Computed values

We ran hybrid DFT (HSE06) on Ti_i in zinc-blende aluminum antimonide and found that its Ti–Al nearest-neighbour bond length for charge +2 is 2.79 Å and its Ti–Al nearest-neighbour bond length for charge +1 is 2.75 Å.